- P vacancy near the interface between Al<sub>2</sub>O<sub>3</sub> and In-terminated InP(001), 1.9 Å into the InP from interface 2, the lower cation-terminated (001) face of InP against Al2O3, at a site bonded to 4 In: DFT-r2SCAN (remark: one site in one model; one charge is only metastable; the same calculation in HSE06 missed its lab check) thermodynamic charge-state transition energy (-1/-2) from the valence band top of InP 1.44 eV, thermodynamic charge-state transition energy (-2/-3) from the valence band top of InP 1.47 eV
- Mo thermal ALD on Mo(111) (precursor: Mo(C5H5)(CO)2(NO), reactant: CH<sub>3</sub>OH), doses: 10 Pa for 2 s then 100 Pa for 10 s, with 5 s purges: a mean-field microkinetic model on r2SCAN+rVV10//rev-vdW-DF2 (worse than guessing on published processes) (remark: this model missed its lab check; the precursor already loosens a ligand as it lands; the model has no sink for the precursor's carbon, so any that stays limits growth; no growth of Mo, with solid C favoured; that may be false, as this functional puts deposition too far uphill) net GPC (Mo, 100 °C) 0.00 atoms/nm², net GPC (Mo, 200 °C) 0.00 atoms/nm², net GPC (Mo, 300 °C) 0.00 atoms/nm², net GPC (Mo, 400 °C) 0.00 atoms/nm²
- the Σ3 (112)[1-10] symmetric tilt grain boundary in CsCl-type NiAl, pulled along its normal at 0 K with the lateral lattice held, 44-site bicrystal 4.0 Å across at its narrowest with boundaries 13 Å apart, 450 eV cutoff, strain counted from the clean bicrystal's length: DFT-r2SCAN (remark: not fully relaxed) r<sub>void</sub> (largest void, to the closest nucleus) at 18% applied strain 2.6 Å, maximum relative lateral slip of neighbor atoms at 18% strain 0.7 Å
- the reaction CH3OH* + F* → CH3O* + HF* on Rh(111) precovered with 9.9 F per nm², 1.01 nm² cell: optB88-vdW//rev-vdW-DF2 (remark: the same calculation in rev-vdW-DF2 missed its lab check on clean surfaces' barriers; an adsorbed state may be short-lived) reverse reaction barrier with respect to separately adsorbed products 1.25 eV
- interstitial H near the Ge(111)/GeO<sub>2</sub> interface, 6.2 Å into Ge, measured from interface 1, 2 Ge bonds (q = +1), 1 Ge bonds (q = -1): DFT-HSE06 (remark: one site in one model; this method missed its lab check; includes rebonding) ΔQ (+1/-1) 9.9 amu^½ Å
- Cl-doped wurtzite CdS (P6₃mc) with Cl on 2.78% of the S sites (5.5×10²⁰ cm⁻³), neutral dopants in a periodic supercell, lattice constants fixed at the undoped r2SCAN+rVV10 values, without SOC: HSE06 on r2SCAN geometries (remark: not checked against measurements) E<sub>F</sub> − E<sub>C</sub> 0.955 eV
- a-Ga-Zn-O (cation ratio Ga:Zn = 1:2), Zn atom (bonded to 4 O; 3.07 Å from the defect) at an O vacancy holding two H (charge 0; as two H on metals; the missing O was bonded to 1 Ga and 3 Zn; nearest metals Ga at 1.8 Å, Zn at 2.1 Å, Zn at 2.2 Å, Zn at 3.1 Å and Zn at 3.2 Å): DFT-r2SCAN (remark: such values missed their lab check; a learned potential made the glass; includes a lasting rearrangement of the glass) ⁶⁷Zn C_Q 12.6 MHz, electric field gradient asymmetry parameter 0.66
- antipolar orthorhombic (Pbca) HfO<sub>2</sub> doped with 12.5 cat.% Sc, charge-compensated by oxygen vacancies on 3.12% of the O sites, film constrained in plane to the (001) net of the polar phase, biaxially strained by +2%, own lowest-energy orientation, alloy modeled by one Hf<sub>28</sub>Sc<sub>4</sub>O<sub>62</sub> SQS: r2SCAN+rVV10 (remark: not checked against measurements) relative energy with respect to the ferroelectric Pca2_1 film -23.8 meV per formula unit
- Ge(111), with one H on each top Ge atom, etch step (*Ge)3Ge(OCH3) + HCl(g) → (*Ge)2GeCl(OCH3) + *GeH (HCl breaking the Ge-Ge back bond), 1.25 nm² cell: RPBE//r2SCAN+rVV10 (remark: not checked against measurements) pre-reaction adsorption energy, negative for a bound state -0.12 eV, reaction energy with the separated reactants as the zero of energy 0.75 eV
- vanadium trialuminide (VAl<sub>3</sub>) (I4/mmm), D0₂₂-type, [110] shear on (001), only the resolved shear stress nonzero: DFT-PBEsol τ<sub>true</sub>(γ = 1.4%) 1.50 GPa, τ<sub>true</sub>(γ = 3.5%) 3.72 GPa, τ<sub>true</sub>(γ = 7%) 7.29 GPa, τ<sub>true</sub>(γ = 10.5%) 10.6 GPa, τ<sub>true</sub>(γ = 14%) 13.5 GPa, τ<sub>true</sub>(γ = 17.5%) 15.7 GPa
- Al<sub>3</sub>Hf (I4/mmm), freestanding 0.44-nm-diameter nanowire oriented along the [001] direction, D022, Al<sub>6</sub>Hf<sub>2</sub> per repeat unit, i.e. 8 atoms: PBEsol on rescaled r2SCAN geometries (remark: this method missed its lab check on elements' work functions; partly reconstructed from the ideal cut) work function Φ 4.15 eV
- clean TiO<sub>2</sub>-terminated (001) surface of tetragonal SrTiO<sub>3</sub>, etch step *TiCl + HCl(g) → *TiCl-Cl + H (on 1 O) (HCl splitting its H-Cl bond; once the site has reacted with 1 HCl), surface area of 1.21 nm² per cell: r2SCAN+rVV10 (remark: the saddle covers only a later part of the step; the saddle may be that of another motion) ΔZPE of activation from the adsorbed state 0.02 eV, difference in zero-point vibrational energy between the transition state and the separated reactants 0.04 eV
- amorphous oxide with a metal composition of In:Ga:Zn = 10:1:1, O atom (bonded to 3 In at 2.06 to 2.11 Å), pristine, quenched model 7: r2SCAN with semicore states (remark: such values missed their lab check; a learned potential made the glass) ¹⁷O quadrupolar coupling constant C_Q 3.40 MHz
- cubic Y2O3 (Ia-3), Fe on Y's site, charge +1, spin 2, on the Y site with 6 O at a mean 2.28 Å, about Ci symmetry, nucleus: Y with 6 O at 2.23 to 2.43 Å, 3.47 Å from the atom with the most spin, mean of 2 alike: DFT-HSE06 integrated spin magnetization in the atom's Voronoi volume 0.002 electrons, integrated s spin density inside the atomic PAW sphere 0.001 electrons, N<sub>p</sub>↑ − N<sub>p</sub>↓ in the atom's PAW sphere 0.002 electrons, integrated d spin density inside the atomic PAW sphere 0.001 electrons
- zinc-blende GaP (F-43m), Ru on Ga's site, charge -1, spin 1, about C3v symmetry, nucleus: P with 4 Ga at 2.35 to 2.37 Å, 5.95 Å from the atom with the most spin, mean of 6 alike: DFT-HSE06 (remark: the ground state is unsure; the isotropic part lacks core polarization) ³¹P Fermi contact hyperfine constant 35.4 MHz, ³¹P dipolar HFC A<sub>dip</sub> (A∥ = A<sub>iso</sub> + 2A_dip) 3.38 MHz
- clean InAs(110) surface, reaction Bi (adatom) + As (top layer) → Bi (top layer) + As (adatom) (an adatom's exchange into the top layer), A = 1.57 nm² per surface cell: transition-state theory on r2SCAN+rVV10 (remark: not checked against measurements) log10 k (k in s⁻¹) at 400 °C 6.1, log10 k (k in s⁻¹) at 550 °C 7.3, log10 k (k in s⁻¹) at 700 °C 8.1
- diamond cubic Si (Fd-3m), Au on Si's site next to Sb on Si's site, charge -1, spin 1/2, about Cs symmetry, nucleus: Au with 3 Si at 2.35 to 2.37 Å and 1 Sb at 2.64 Å, part of the defect and with the most spin: PBEsol on HSE06 geometries (remark: transition-metal guests' couplings missed their lab check; the orbital term is left out, and may be large) ¹⁹⁷Au isotropic hyperfine coupling constant -14.7 MHz, axial hyperfine constant b of the ¹⁹⁷Au nucleus (where A∥ = a + 2b) 15.7 MHz
- an As vacancy near the interface of HfO2 on In-terminated InAs(001), 5.0 Å into the InAs from interface 1, the upper cation-terminated (001) face of InAs against HfO2, at a site bonded to 4 In: TASK (remark: one site in one model; shallow levels aren't counted) most stable defect charge state with the Fermi energy at the valence-band maximum of InAs 1 e, q(E<sub>F</sub> = E<sub>CBM</sub>), InAs -1 e
- (100)-oriented orthorhombic HfO<sub>2</sub> on amorphous SiO<sub>2</sub>, O atom (bonded to 1 H at 0.96 Å, 1 Si at 1.67 Å and 1 Hf at 2.30 Å; bonded to the added H; 0.9 Å into the amorphous SiO2 from the interface) at interstitial H (charge +1; 1.4 Å into the amorphous SiO2 from the interface) in a stack: r2SCAN ΔSCF on HSE06 geometries (remark: atoms' shifts narrowly missed their lab check; one small model of the interface; includes this model's interface dipole) O 1s BE shift with respect to the mean line of pristine o-HfO<sub>2</sub> 3.04 eV
- Ni(CH3NC(CH3)NCH2)(Me-amd) adsorbed on Ni/Si-terminated NiSi(010) (axes b < a < c), Me-amd: N,N'-dimethylacetamidinate: rev-vdW-DF2 (remark: the surface itself rearranges) closest Ni(ads)–Si(surf) contact 2.24 Å, shortest Ni(adsorbate)–Ni(surface) bond length 2.43 Å, closest C(ads)–Si(surf) contact 1.97 Å, closest N(ads)–Si(surf) contact 1.81 Å, largest C-N bond length inside the adsorbate 1.47 Å, longest intra-adsorbate C-C bond length 1.51 Å
- diffusion of the pair of substitutional W and a vacancy on Al sites along the (211) twin boundary in θ-CuAl2: DFT-r2SCAN (remark: not checked against measurements) E<sub>seg</sub> relative to the same defect in bulk CuAl<sub>2</sub> (negative = bound) -0.91 eV
- amorphous oxide with a metal composition of In:Ga:Zn = 3:1:1, In atom (bonded to 5 O at 2.09 to 2.23 Å), pristine, quenched model 5: LAK on r2SCAN geometries (remark: such values missed their lab check, which had only other elements; a learned potential made the glass) ¹¹⁵In quadrupolar coupling constant C_Q -211 MHz
- zirconium(IV) silicate (ZrSiO<sub>4</sub>) (I4<sub>1</sub>/amd), P at the Si position, μ<sub>tot</sub>(q = +1) = 0 μB, μ<sub>tot</sub>(q = 0) = 1 μB: HISS (remark: one charge is never the lowest (negative U); such values missed their lab check) optical ionization energy (vertical) for electron detrapping from charge 0 1.84 eV, vertical emission energy for radiative capture of a hole by the defect in charge state 0 5.57 eV
- 4H-carborundum, S at the C position next to F in an interstitial position, 4H polytype, charge 0, spin 1/2, on the hexagonal site of C, about Cs symmetry, nucleus: C with 4 Si at 1.84 to 1.88 Å, 1.84 Å from the atom with the most spin: DD-PBE0 on HSE06 geometries (remark: probably depends on the cell's size; a mean over unlike nuclei or directions) ¹³C Fermi contact term a 46.8 MHz, ¹³C anisotropic hyperfine parameter b (A∥ = a + 2b) 0.60 MHz, integrated spin magnetization in the atom's Voronoi volume 0.026 electrons
- rutile TiO2 with 1 Zn for Ti and 1 interstitial Zn in 8 formula units, lowest arrangement found, stress-free, space group P1, the ideal rutile cell's axes a ≤ b, single domain at 0 K and fixed strain: r2SCAN+rVV10 with PBEsol's Born charges and ε∞ (remark: this method missed its lab check; functionals give different forms of the rutile cell; a very soft mode makes the permittivity uncertain along one axis; functionals disagree over twofold along one direction; functionals disagree on whether it's polar; the cell is polar, so this may be a frozen ferroelectric's response; undoped rutile TiO2 comes out much too soft) smallest principal value of the zero-frequency dielectric tensor 62.3, principal static dielectric constant ε<sub>2</sub> (ε<sub>1</sub> ≤ ε<sub>2</sub> ≤ ε<sub>3</sub>) 94.1, static dielectric constant κ along the highest-permittivity principal axis 228
- amorphous InGaZnO4 (cooled at 3 K/ps), O atom (bonded to 2 Ga and 2 Zn; 3.06 Å from the defect) at an O vacancy with one H 2.2 Å away (charge -1; as H on metal; the missing O was bonded to 2 Ga and 1 Zn; the metals nearest to the vacant site are Ga at 1.6 Å, Ga at 1.6 Å, Zn at 2.1 Å, Ga at 3.2 Å and Zn at 3.4 Å): DFT-r2SCAN (remark: such values missed their lab check; a learned potential made the glass; metals trap two of the electrons, and in HSE06 such forms are almost never as stable as charge +1) ¹⁷O quadrupolar coupling constant C_Q 2.95 MHz, electric field gradient asymmetry parameter 0.45
- Ta(110) with 0.8 F per nm² on its terrace, etch step *Ta + *F → TaF(g) (the Ta is an adatom, and takes F from the terrace), 1.23 nm² cell: rev-vdW-DF2//r2SCAN+rVV10 (remark: not checked against measurements; its electronic state is in doubt) reaction energy to the separated products 6.03 eV, ΔE to the adsorbed final state, prior to desorption 0.03 eV, desorption energy of the volatile product 6.00 eV
- amorphous oxide with a metal composition of In:Ga:Zn = 1:2:1, O atom (bonded to 1 In, 1 Ga and 1 Zn; 3.74 Å from the defect) at an O vacancy (charge 0; the missing O was bonded to 1 In and 2 Ga; nearest metals Ga at 1.5 Å, Ga at 1.8 Å, In at 2.9 Å, In at 2.9 Å and Zn at 3.2 Å): DFT-r2SCAN (remark: not checked against measurements; a learned potential made the glass; with the core hole its sign may differ) initial-state oxygen 1s core-electron binding energy minus its mean value in the film without defects -0.15 eV, defect-induced initial-state shift in the O 1s binding energy of the same atom 0.04 eV
- wurtzite Al<sub>0.86</sub>B<sub>0.14</sub>N(0001) sandwiched between short-circuited Ti(0001) electrodes, monodomain ordered-alloy slab of 8 cation planes, minority cations forming zigzag chains, hcp Ti strained to be commensurate with the slab: RPBE on r2SCAN+rVV10 geometries (remark: the same calculation in HSE06 missed its lab check; an electrode reconstructed; an interface reacted) n-type Schottky barrier with polarisation pointing away from the interface 1.33 eV, conduction-band offset from the electrode Fermi level (P toward the interface) 1.34 eV, hole Schottky barrier height with polarization pointing away from the interface 2.82 eV, hole barrier height for polarization directed toward the interface 2.82 eV
- coherently strained Al<sub>0.25</sub>Ga<sub>0.75</sub>N on GaN(0001), Ga atom (bonded to 3 N at 1.93 Å; 2.0 Å from the defect's centre; 6.2 Å into the GaN from the interface at the Ga face (0001) of GaN) at an N vacancy (charge +1; 6.2 Å into the GaN from the interface at the N face (000-1) of GaN) in a stack: HSE06 ΔSCF (remark: atoms' shifts narrowly missed their lab check; one small model of the interface; the alloy is an ordered stand-in) defect-induced shift in the Ga 2p binding energy of the same atom 0.62 eV
- unsupported 6-cation-layer Hf<sub>0.5</sub>Zr<sub>0.5</sub>O<sub>2</sub> (100) slab cleaved from the antipolar Pbca phase, planes indexed in a 10.0 × 5.2 × 5.1 Å lattice, alternating hafnium and zirconium planes, oxygen adatoms bound as peroxide at 1 per 27 Å² on each face: one-shot HSE06 on r2SCAN+rVV10 orbitals and geometries (remark: not checked against measurements; the k-mesh can miss a band edge) ionization energy averaged over both surfaces 8.10 eV, electron affinity E<sub>vac</sub> − E<sub>C</sub> (avg. of both sides) 2.66 eV, calculated band gap (counting any surface states) 5.44 eV
- reaction Ti(CH3)Cp2* → TiCp2* + CH3* on Si-terminated TiSi(210) (axes b < c < a): optB88-vdW//rev-vdW-DF2 (remark: the same calculation in rev-vdW-DF2 missed its lab check; the surface itself rearranges; only an estimate, as no saddle converged) forward activation barrier from the adsorbed reactant 0.84 eV